Computed values

compound  symmetry  case  functional  HSE06 refractive index at 589 nm (for photon energies below the direct gap)  optical birefringence at λ = 589 nm calculated from HSE06 bands (provided ħω is below the direct bandgap)
CeNi(BO$_3$)$_2$  R-3  wavelength: 589  HSE06 with independent particles, at 589 nm  2.04  0.075
CdGa$_4$P$_4$S  R3m  wavelength: 589  HSE06 with independent particles, at 589 nm  3.01  0.001